{"compound": "Fe2Pt", "system": "(001) film, about 11 Å thick, with Ni for the outermost Fe", "method": "GGA-PBEsol", "density of states within about 0.2 eV of the Fermi energy [states/eV per atom]": 0.891, "spin polarization ratio near the Fermi energy [%]": -43.56, "highest spin moment of any atom [μ_B]": 2.808}
{"compound": "Y6Ru5Ag", "system": "(001) surface slab, parent-cubic {110} orientation, with a thickness of about 7 Å", "method": "r2SCAN meta-GGA", "density of states within about 0.2 eV of the Fermi energy [states/eV per atom]": 1.048}
{"compound": "Ba2Au6AgZn", "space_group": "C2/m", "system": "(010) surface, 6.9 Å film", "method": "GGA-PBEsol", "remark": "doubtful", "density of states within about 0.2 eV of the Fermi energy [states/eV per atom]": 0.316}
{"compound": "MgTi2Ga2", "space_group": "P4/mbm", "system": "(100) surface, 10.4 Å film", "method": "GGA-PBEsol", "density of states within about 0.2 eV of the Fermi energy [states/eV per atom]": 0.931}
{"compound": "LaYCu2Si2", "space_group": "P-3m1", "system": "(11-20) surface, 8.3 Å film", "method": "GGA-PBEsol", "remark": "doubtful: the cells may differ in a second way, such as a distortion that only some of them made, so their differences needn't come from the stated change", "density of states within about 0.2 eV of the Fermi energy [states/eV per atom]": 0.428}
{"compound": "Ti6BP2", "space_group": "P-62m", "method": "r2SCAN meta-GGA", "density of states within about 0.2 eV of the Fermi energy [states/eV per atom]": 0.329}
{"compound": "Pd2Ag7", "space_group": "P-31m", "system": "(0001) surface plane, 6.9-Å-thick slab", "method": "GGA-PBEsol", "remark": "doubtful", "density of states within about 0.2 eV of the Fermi energy [states/eV per atom]": 0.459}
{"compound": "ScNbSi", "space_group": "I4/mmm", "system": "(100) surface plane, 3.8-Å-thick slab", "method": "HISS", "remark": "doubtful", "density of states within about 0.2 eV of the Fermi energy [states/eV per atom]": 0.972}
{"compound": "EuAu2Ge2", "space_group": "I4/mmm", "system": "(100) surface plane, 8.8-Å-thick slab", "method": "HISS", "remark": "doubtful", "density of states within about 0.2 eV of the Fermi energy [states/eV per atom]": 0.311}
{"compound": "WRu3Al2", "space_group": "P4/mmm", "method": "r2SCAN+SOC", "density of states within about 0.2 eV of the Fermi energy [states/eV per atom]": 0.500}
{"compound": "TiPdNiAl", "space_group": "F-43m", "system": "(110) surface plane, 10.6-Å-thick slab", "method": "HSE06 hybrid DFT", "density of states within about 0.2 eV of the Fermi energy [states/eV per atom]": 0.483}
{"compound": "InSnSe3", "space_group": "P-1", "system": "(001) surface plane, 14.4-Å-thick slab", "method": "HSE06 hybrid DFT", "density of states within about 0.2 eV of the Fermi energy [states/eV per atom]": 0.222}
{"compound": "TiTe2", "space_group": "P63mc", "system": "2D form, thickness 1 layer", "method": "DFT-LDA", "density of states within about 0.2 eV of the Fermi energy [states/eV per atom]": 0.500}
{"compound": "PtNi2Cu5", "space_group": "I4/mmm", "system": "(100) surface plane, 5.4-Å-thick slab", "method": "DFT-LDA", "density of states within about 0.2 eV of the Fermi energy [states/eV per atom]": 1.052, "spin polarization ratio near the Fermi energy [%]": -59.35, "highest spin moment of any atom [μ_B]": 0.411}
{"compound": "Zr4Ag", "space_group": "I4/m", "system": "(110) surface plane, 15.1-Å-thick slab", "method": "r2SCAN meta-GGA", "density of states within about 0.2 eV of the Fermi energy [states/eV per atom]": 1.153}
{"compound": "Co2AgCu", "space_group": "R3m", "system": "(11-20) surface, 6.5 Å film", "method": "r2SCAN meta-GGA", "density of states within about 0.2 eV of the Fermi energy [states/eV per atom]": 0.556, "spin polarization ratio near the Fermi energy [%]": -50.25, "highest spin moment of any atom [μ_B]": 2.113}
{"compound": "Sr2PtSn6", "space_group": "P-3m1", "system": "(10-10) surface plane, 11.6-Å-thick slab", "method": "HSE06 hybrid DFT", "remark": "doubtful", "density of states within about 0.2 eV of the Fermi energy [states/eV per atom]": 0.327}
{"compound": "Sr4Pt2Au", "space_group": "R-3m", "system": "(0001) surface plane, 8.5-Å-thick slab", "method": "GGA-PBEsol", "density of states within about 0.2 eV of the Fermi energy [states/eV per atom]": 0.468}
{"compound": "Ba2Zn", "system": "(110) surface slab, around 12 angstroms thick, outermost barium swapped out for hafnium", "method": "DFT-LDA", "density of states within about 0.2 eV of the Fermi energy [states/eV per atom]": 1.180}
{"compound": "WPt4", "space_group": "I4/m", "method": "GGA-PBEsol", "density of states within about 0.2 eV of the Fermi energy [states/eV per atom]": 0.854, "modulus of rigidity (Hill average) [GPa]": 125.9, "Young's modulus (Voigt–Reuss–Hill average) [GPa]": 332.4, "elastic stiffness constant C11 [GPa]": 451.6, "elastic stiffness constant C12 [GPa]": 221.7, "elastic stiffness constant C13 [GPa]": 246.7}
{"compound": "Au3Zn", "space_group": "P-6m2", "system": "(11-20) surface plane, 8.7-Å-thick slab", "method": "DFT-LDA", "remark": "doubtful", "density of states within about 0.2 eV of the Fermi energy [states/eV per atom]": 0.230}
{"compound": "BaZn3Ga", "space_group": "I4mm", "system": "(100) surface plane, 6.7-Å-thick slab", "method": "HSE06 hybrid DFT", "remark": "doubtful", "density of states within about 0.2 eV of the Fermi energy [states/eV per atom]": 0.531}
{"compound": "PdGa3Sn", "space_group": "P21/m", "system": "(010) surface, 7.8 Å film", "method": "r2SCAN meta-GGA", "density of states within about 0.2 eV of the Fermi energy [states/eV per atom]": 0.262}
{"compound": "Ag2CuAl2", "space_group": "Imm2", "method": "GGA-PBEsol", "density of states within about 0.2 eV of the Fermi energy [states/eV per atom]": 0.297, "modulus of rigidity (Hill average) [GPa]": 34.88, "Young's modulus (Voigt–Reuss–Hill average) [GPa]": 95.01, "Poisson's ratio (Voigt–Reuss–Hill average)": 0.362, "isotropic aggregate VP [km s⁻¹]": 4.694, "transverse sound velocity vt of the polycrystalline aggregate [km s⁻¹]": 2.183}